ClCsF₂ (space group R3̄m) was studied in DFT (r2SCAN), where its ΔHf equals -1.85 eV atom⁻¹.
β-Cu2V2O7 (space group C2/c) was studied in r2SCAN+U, where its ΔHf equals -1.79 eV atom⁻¹.
Cu₃S₂Se (space group Imm2) was studied in DFT (r2SCAN), where its ΔHf equals -0.25 eV atom⁻¹.
Within r2SCAN+rVV10, hexagonal GST124 is found to have a ΔHf of -0.10 eV atom⁻¹. As measured, it has a formation enthalpy of -79.14 kJ/mol (layered tetradymite-like, 298 K, silver-saturated, extrapolated from 455-505 K, EMF of galvanic cells).
Within DFT (r2SCAN), B₄V₃ (space group Immm) is found to have a ΔHf of -0.88 eV atom⁻¹. Experimentally, it has a formation enthalpy of -486.6 kJ/mol (298 K).
Within r2SCAN+rVV10, Os₂PoTe₃ (space group R3̄) is found to have a ΔHf of -0.03 eV atom⁻¹.
Within DFT (r2SCAN), HfNb2VC3N (space group P4/mmm) is found to have a ΔHf of -0.91 eV atom⁻¹.
Within DFT (r2SCAN), AgScSe₂ (space group I4₁/amd) is found to have a ΔHf of -1.22 eV atom⁻¹.